First-principles data

Formula, Case, Functional, Remark, m*_opt (holes) [m_0], Unscreened plasma frequency [eV]
"InAlP2:Mg (P-4m2, 12.5% of In sites, [Mg] = 1.4×10²¹ cm⁻³)", "ordered alloy, periodic array of neutral dopants, at the undoped r2SCAN lattice, no spin-orbit coupling", LAK on r2SCAN geometries, the same calculation in HSE06 missed its lab check, 0.803, 1.53
Si (Fd-3m) with Be on 3.12% of the Si sites (1.5×10²¹ cm⁻³), "periodic array of neutral dopants, at the undoped r2SCAN lattice, no spin-orbit coupling", HSE06 on r2SCAN geometries, this method missed its lab check, 0.427, 3.16
GaP (F-43m) with Si on 3.12% of the P sites (7.7×10²⁰ cm⁻³), "periodic array of neutral dopants, at the undoped r2SCAN lattice, no spin-orbit coupling", r2SCAN, the same calculation in HSE06 missed its lab check, 0.459, 1.52
F-43m phase of GaAs with Hg-for-Ga substitution at 6.25% of the Ga positions (doping level 1.4×10²¹ cm⁻³), "periodic array of neutral dopants, at the undoped r2SCAN lattice, no spin-orbit coupling", TASK on r2SCAN geometries, "the same calculation in HSE06 missed its lab check; the mass is rough, as the band is strongly mixed", 0.442, 2.07